{"compound": "Ge2MoSi2W", "space_group": "P4mm", "system": "1:1 superlattice", "method": "DFT (PBE)", "density ρ [g/cm3]": 9.178, "average distance from each atom to its closest neighbor [Å]": 2.643, "lattice constant a [Å]": 3.282, "unit-cell edge length c [Å]": 8.082, "average bond length from Mo to its 10 closest atoms [Å]": 2.677, "average bond length from W to its 10 closest atoms [Å]": 2.684}
{"compound": "S2SeTeZn4", "space_group": "P-4m2", "system": "1:1 superlattice", "method": "DFT (PBE)", "density ρ [g/cm3]": 4.761, "average distance from each atom to its closest neighbor [Å]": 2.436, "lattice constant a [Å]": 4.041, "unit-cell edge length c [Å]": 11.37, "average bond length from Se to its 4 closest atoms [Å]": 2.478, "average bond length from Te to its 4 closest atoms [Å]": 2.615}